Computed values

crystal, symmetry, system, method, remark, result
single Mg adatom at an A step (with a square microfacet) of Au(111), -, -, transition-state theory on PBEsol with r2SCAN+rVV10's prefactor, "the same calculation in r2SCAN+rVV10 missed its lab check on barriers; the adatom is metastable, as it's lower once it enters or rearranges the surface; the prefactor is assumed, and may be tenfold off", rate per path of descending the step by exchange (25 °C) 1.3e+10 s⁻¹; rate per path of descending the step by exchange (100 °C) 3.5e+10 s⁻¹
NiSi2, "Fm-3m, cubic", "neutral nickel monovacancy, rich limits set by the pure elements or spontaneous vacancies, ignoring other compounds", DFT (r2SCAN), not checked against measurements, formation energy (Ni-rich) 1.78 eV; formation energy (Si-rich) 1.45 eV
amorphous In-Ga mixed oxide with a molar In-to-Ga ratio of 1:2, -, "O atom (bonded to 3 Ga at 1.84 to 1.91 Å), defect-free, quenched sample 5", HSE06 on r2SCAN geometries, such values missed their lab check; a learned potential made the glass, quadrupole coupling C_Q of ¹⁷O 6.40 MHz
wurtzite GaN, -, "scandium–manganese defect pair (Sc_{Ga}–Mn_{Ga}), charge -1, spin 5/2, about Cs symmetry, nucleus: N with 3 Ga at 1.90 to 1.91 Å and 1 Mn at 2.07 Å, 2.07 Å from the atom with the most spin", r2SCAN on HSE06 geometries, -, quadrupole coupling eQVzz/h of ¹⁴N -1.46 MHz; net spin on the atom (in its Voronoi cell) 0.074 electrons
bare Ge(111)-(2×2) surface with adatoms, -, "reaction Sb(CH3)3(g) → Sb(CH3)2* + CH3* (dissociative adsorption; Sb(CH3)2 goes to the Ge adatom and CH3 to the Ge rest atom) at an adatom and the nearest rest atom (bare Ge and bare Ge), 1.66 nm² cell", RPBE//r2SCAN+rVV10, r2SCAN+rVV10 missed its lab check on barriers; a higher saddle may lie on the way; a spin crossing wasn't calculated; its electronic state is in doubt, activation barrier (from the adsorbed state) 1.18 eV; transition-state energy (relative to the separated reactants) 1.37 eV; reverse barrier 2.10 eV; overall barrier (largest rise from any state to a later one) 1.37 eV
reaction Rh(acac)(cod)* → Rh(cyclo[CH2CH2CHCHCH2CHCHCH])(acac)* + H* on Rh(211) precovered with 11.2 B per nm², -, "1.78 nm² cell, acac: acetylacetonate, cod: 1,5-cyclooctadiene", harmonic transition-state theory on r2SCAN+rVV10//rev-vdW-DF2, "the same calculation in rev-vdW-DF2 missed its lab check on clean surfaces' barriers; the barrier may be far too high, as the path may not begin at the reactant's lowest pose; the slab's lower magnetic state isn't used; may be too fast, as any rise to the separated fragments isn't counted", log10 of the reaction probability per collision from the gas (300 °C) 0.0
isolated Fe atom adsorbed at the B-type ledge of Ir(111) (triangular microfacet geometry), -, -, RPBE, the same calculation in r2SCAN+rVV10 missed its lab check on barriers, "hopping barrier on the upper terrace 0.240 eV; hopping barrier along the step's foot 0.521 eV; barrier for descending the step by a hop, from its upper edge 0.391 eV; Ehrlich-Schwoebel barrier by a hop (descent saddle less terrace saddle) 0.194 eV; barrier for descending the step by exchange, from its upper edge 0.758 eV; Ehrlich-Schwoebel barrier by exchange (descent saddle less terrace saddle) 0.561 eV"
near-interface Hf_Si in the HfO2/Si(001) system, -, "2.7 Å into the Si from interface 2, the lower (001) face of Si against HfO2, at a site bonded to 4 Si, Fermi level at the VBM of Si, against hcp Hf and Si", DFT (r2SCAN), one site in one model; not converged with the cell's size; not checked against measurements, formation energy (charge +1) 2.24 eV; formation energy (charge 0) 2.03 eV
gaseous ScCl3(py)⁻, -, "doublet, anion of: trichloro(pyridine)scandium", ωB97X-D3(BJ), -, zero-point energy 2.487 eV
MgO, "Fm-3m, cubic", "osmium-for-magnesium substitution, charge +3, spin 3/2, about Oh symmetry, nucleus: O with 6 Mg at 2.08 to 2.14 Å, 3.6 Å from the atom with the most spin, mean of 8 alike", PBEsol on HSE06 geometries, -, isotropic ¹⁷O hyperfine coupling a -0.65 MHz; axial ¹⁷O hyperfine coupling b (A∥ = a + 2b) -0.32 MHz; quadrupole coupling eQVzz/h of ¹⁷O -0.09 MHz; net spin on the atom (in its Voronoi cell) 0.007 electrons
interstitial H near the interface of Al2O3 on Si(001), -, "0.8 Å into the Si from interface 1, the upper (001) face of Si against Al2O3, bonded to 1 O at charge +1, bonded to 1 Si at charge -1", hybrid DFT (HSE06), one site in one model; a metastable level; its rebonding leaves an atom further out short of a bond; this method missed its lab check, transition level above valence band of Si (0/-1) 0.83 eV; transition level below conduction band of Si (0/-1) 0.30 eV; transition level above valence band of amorphous Al2O3 (0/-1) 3.02 eV; transition level below conduction band of amorphous Al2O3 (0/-1) 2.42 eV
"hydroxylated monoclinic HfO2(-111), with 2.3 terminal OH and 2.3 bridging OH per nm²", -, "reaction O-H* + SiBr4 → O-SiBr3* + HBr (first ligand exchange), 1.31 nm² cell", r2SCAN+rVV10, so low a frequency is only rough, lower bound on the transition state's imaginary frequency 33 cm-1
ordered inverse spinel O4SnZn2, "P4122, tetragonal", "nickel-for-tin substitution, in the growth that favours it most, with chemical potentials relative to the elements of -1.42 eV for Ni and -3.41 eV for Sn", r2SCAN with HSE06 band edges, not checked against measurements, formation energy with Fermi level at valence band top (charge +1) 1.15 eV; formation energy with Fermi level at valence band top (charge 0) 1.09 eV; formation energy with Fermi level at valence band top (charge -1) 3.35 eV; formation energy with Fermi level at valence band top (charge -2) 6.20 eV; formation energy with Fermi level in mid gap 1.09 eV
interstitial hydrogen close to the interface between SiO2 and GaN(1-100), -, "1.3 Å into the GaN from interface 2, bonded to 1 N at charge +1, bonded to 3 Ga at charge -1", hybrid DFT (HSE06), one site in one model; its depth differs with its charge; this method missed its lab check, transition level above valence band of GaN (+1/-1) 3.03 eV; transition level below conduction band of GaN (+1/-1) 0.18 eV; transition level above valence band of amorphous SiO2 (+1/-1) 4.30 eV; transition level below conduction band of amorphous SiO2 (+1/-1) 3.17 eV
Ru(acac)2(CO)2 adsorbed on Ru(10-11), -, acac: acetylacetonate, RPBE//rev-vdW-DF2, the same calculation in rev-vdW-DF2 missed its lab check, "adsorption energy (negative if bound) -0.22 eV; formation energy (against Ru(s), CH4(g), H2O(g) and H2(g)) 16.24 eV"
amorphous SiO2 with 4.1 OH/nm², -, "band of the antisymmetric Si-C stretch of CH3 bonded to Si (mixed with the rock of CH3 bonded to Si; skeletal bend at Si bonded to two C, N and O; one mode per cell) at the reacting site after the step O-H* + SiMe3(NEt2) → O-SiMe2(NEt2)* + CH4, 1.5 nm² cell", rev-vdW-DF2, "not checked against measurements; one small patch, and a learned potential made the glass; the product may have lower forms", "infrared intensity (per cell, field normal to the surface) 0.2 km/mol"
gaseous HfCp(OMe)2, -, name: (cyclopentadienyl)dimethoxohafnium, binary-encounter-Bethe (BEB) theory on G0W0 levels//ωB97X-D3(BJ), not checked against measurements, total electron-impact ionization cross section at 50 eV 26.1 Å²; total electron-impact ionization cross section at 70 eV 27.4 Å²; total electron-impact ionization cross section at 100 eV 26.7 Å²; total electron-impact ionization cross section at 200 eV 21.2 Å²; total electron-impact ionization cross section at 500 eV 12.5 Å²; total electron-impact ionization cross section at 1000 eV 7.57 Å²
hydroxylated α-Al2O3 (0001) with a bridging OH density of 15.3 nm⁻², -, "reaction OH* + N2H4 → NHNH2* + H2O (surface group's replacement), 1.37 nm² cell", rev-vdW-DF2//r2SCAN+rVV10, "not checked against measurements; a higher saddle may lie on the way; the path ends above the lowest product, and the step's own rise may be far lower; the product isn't quite the equation's", "overall barrier (largest rise from any state to a later one, desorption included) 3.34 eV"
amorphous In-Ga mixed oxide with a molar In-to-Ga ratio of 2:1, -, "In atom (bonded to 6 O at 2.11 to 2.29 Å), defect-free, quenched sample 6", HSE06 on r2SCAN geometries, "such values missed their lab check, which had only other elements; a learned potential made the glass", quadrupole coupling C_Q of ¹¹⁵In -217 MHz
IrSi, "Pnma, orthorhombic", "rhenium diffusing by the vacancy mechanism, on Ir's site, paired with a vacancy of Ir, axes b < a < c", PBEsol on r2SCAN geometries, not checked against measurements, solute-vacancy binding energy (positive if they attract) 0.10 eV
CdSe, P63mc, "interstitial Na at the I2 stacking fault on (0001), charge +1, relative to its lowest site in the bulk on the polar fault's lower-energy side", PBEsol on rescaled r2SCAN geometries (VASP), not checked against measurements; uncertain by about 0.01 eV from the potential step across the fault, "site energy (2.2 Å from the fault's middle towards the anion face, beside 4 Cd and 6 Se) 0.264 eV; site energy (5.5 Å from the fault's middle towards the anion face, beside 6 Se and 3 Cd) 0.005 eV"
Sb at the coincidence interface of Mo(110) with bcc Ta(110), -, "one solute atom per 0.63 nm², matched at 9:8 surface cells, rotated by 19.5°, Ta strained by 1.1% and 1.1%", DFT-PBEsol, "not checked against measurements; an idealized interface, with no sites tried inside the Ta; an atom of the conductor has entered the other material", segregation energy from a substitutional site in bulk Mo (negative if bound) (most stable site) -0.23 eV
amorphous Ga-Zn mixed oxide with a molar Ga-to-Zn ratio of 2:1, -, "Zn atom (neighbours O at 1.89, 1.98, 2.01 and 2.18 Å; nearest metal Zn at 2.92 Å; 4.2 Å from the defect) at an O vacancy holding one H (charge 0; as H on metal; the missing O was bonded to 2 Ga and 1 Zn; nearest metals Ga at 1.8 Å, Ga at 1.8 Å, Zn at 2.2 Å, Ga at 3.0 Å and Zn at 3.1 Å)", LAK on r2SCAN geometries, a learned potential made the glass; this form is never the stable one in HSE06, net s spin on the atom (in its PAW sphere) 0.003 electrons; net p spin on the atom (in its PAW sphere) 0.000 electrons; net d spin on the atom (in its PAW sphere) 0.004 electrons
ligand-exchange intermediate for RhCl3(g) + Ga(CH3)3(g) → Rh(CH3)Cl2(g) + Ga(CH3)2Cl(g), -, "singlet, with both the old and the new bonds", ωB97X-D3(BJ), -, Rh-Ga distance (additional bond between the two reactants) 2.42 Å; Rh-Ga Mayer bond order (additional bond between the two reactants) 0.34; Rh-C distance (additional bond between the two reactants) 2.44 Å; Rh-C Mayer bond order (additional bond between the two reactants) 0.40; total Hirshfeld charge on the first reactant's atoms -0.20 e
"*CH3CH2OH → *CH3CH2O + *H on CH2CHCH2*-precovered Mo(110), 2.7 CH2CHCH2* nm⁻²", -, 1.12 nm² cell, harmonic transition-state theory on r2SCAN+rVV10//rev-vdW-DF2, the same calculation in rev-vdW-DF2 missed its lab check on clean surfaces' barriers; any barrier to entering the layer is left out, "log10 of the reaction probability per collision from the gas (300 °C, if the layer doesn't block it) 0.0"
"In-Ga-Zn oxide (amorphous, 2:1:1 metal atomic ratio)", -, "In atom (bonded to 5 O; 2.99 Å from the defect) at interstitial H (charge -1; as a hydroxyl; nearest metals Zn at 2.6 Å, In at 2.7 Å, In at 3.0 Å, In at 3.1 Å and In at 3.1 Å)", LAK on r2SCAN geometries, "such values missed their lab check, which had only other elements; a learned potential made the glass; metals trap two of the electrons, and in HSE06 such forms are almost never as stable as charge +1; includes a lasting rearrangement of the glass", quadrupole coupling C_Q of ¹¹⁵In 138 MHz
Al3Ru2, "I4/mmm, tetragonal", "niobium diffusing by the vacancy mechanism, on Al's site, paired with a vacancy of Al", PBEsol on r2SCAN geometries, "not checked against measurements; a lower, disordered structure isn't counted; an upper bound; activation energies built on it missed their lab check", migration barrier (within the (001) plane) 1.18 eV; upper bound on the migration barrier (in all three dimensions) 3.88 eV; top of the highest hop in which the guest moves (above the lowest guest-vacancy pair) 1.07 eV
reaction Pt(CH3)3(Cp)* → Pt(CH3)2(Cp)* + CH3* on Si-terminated PtSi(011) (axes b < a < c) precovered with 15.8 Si per nm², -, 1.58 nm² cell, RPBE//rev-vdW-DF2, the surface itself rearranges; the search may have missed a lower arrangement of the layer, energy of the transition state relative to the gas-phase reactant 1.00 eV
"fluorinated wurtzite ZnO(10-10), with 11.9 F per nm²", -, "ligand transfer F* + AlF(CH3)2 → CH3* + AlF2(CH3), which hands CH3 to a top Zn atom (originally bonded to 4 F and 1 O), 1.34 nm² cell", RPBE//r2SCAN+rVV10, "r2SCAN+rVV10 missed its lab check on barriers; a higher saddle may lie on the way; the surface is metastable, as it has a lower form", activation barrier (from the adsorbed state) 0.87 eV; transition-state energy (relative to the separated reactants) 0.38 eV; reverse barrier (from the adsorbed products) 1.17 eV
the reaction MoO2Cl2* → MoOCl2* + O* on Si-terminated tetragonal MoSi2(112) precovered with 4.0 N(CH3)2 per nm², -, 1.24 nm² cell, RPBE//rev-vdW-DF2, the surface itself rearranges; it may split as it lands, activation barrier from the adsorbed reactant 0.28 eV
pyridine adsorbed on bare rutile GeO2(110), -, "coverage 0.93 per nm², intact", rev-vdW-DF2//r2SCAN+rVV10, depends on the slab's thickness, adsorption energy (negative if bound) -1.74 eV
wurtzite AlN, "P63mc, hexagonal", "gold-for-aluminum substitution, charge +2, spin 1, about C3v symmetry, nucleus: N with 3 Al at 1.96 Å and 1 Au at 2.07 Å, 3.21 Å from the atom with the most spin", hybrid DFT (HSE06), -, net p spin on the atom (in its PAW sphere) 0.003 electrons